α-cristobalite SiO2(101) with 4.9 single silanols per nm², reaction O-As(NMe2)2* + H2O → O-As(NMe2)(OH)* + HNMe2 (co-reactant's ligand exchange; following O-H* + As(NMe2)3 → O-As(NMe2)2* + HNMe2; the grafted As is bonded to one O of the surface), 1.63 nm² cell | HSE06-D3(BJ)//r2SCAN+rVV10 (remark: r2SCAN+rVV10 missed its lab check on barriers) | ΔE‡ relative to the adsorbed reactants 1.20 eV | ETS relative to the separated reactants 0.44 eV | activation barrier for the reverse reaction, starting from the adsorbed products 0.03 eV
otherwise clean germanium (001)-(2×1) surface, reaction F* + H* → HF(g) (recombinative desorption) at the two atoms of one dimer (Ge-F and Ge-H), 2.56 nm² surface cell | HSE06-D3(BJ)//r2SCAN+rVV10 (remark: r2SCAN+rVV10 missed its lab check on barriers) | Ea 1.73 eV | Ea,rev (from adsorbed products) 0.54 eV
Si(100)-(2×1), with one OH and one H on each dimer, and every OH on the same side of the row, etch step (*Si)2(*SiH)Si(OH) + HBr(g) → (*Si)2(*SiH)SiBr + H2O(g) (HBr replacing OH), 1.18 nm² cell | rev-vdW-DF2//r2SCAN+rVV10 (remark: r2SCAN+rVV10 missed its lab check on barriers; a higher saddle may lie on the way; the saddle covers only a later part of the step; the surface is metastable, as it has a lower form) | reaction barrier with respect to the adsorbed reactant 0.43 eV